| compound | theory | remark | place-exchange energy with a surface atom [eV] |
|---|---|---|---|
| Ni/W(100) (single adatom) | r2SCAN+rVV10 | the slab's magnetism may be an artefact | 0.698 |
| a single Ru adatom on Cu(111) with Sb in a quarter of its top layer | r2SCAN+rVV10 | the adatom is metastable, as it's lower once it enters or rearranges the surface; the added element's arrangement is assumed | -1.520 |
| single Ru adatom on Cu-substituted Ta(110) (Cu in 1/4 of the top layer) | r2SCAN+rVV10 | the added element's arrangement is assumed | -1.099 |
| isolated Ru adatom on a monolayer of Ni grown pseudomorphically on Ru(0001) | DFT-PBEsol | the adatom is metastable, as it's lower once it enters or rearranges the surface; it's partly embedded in the top layer; the added element's arrangement is assumed | -0.518 |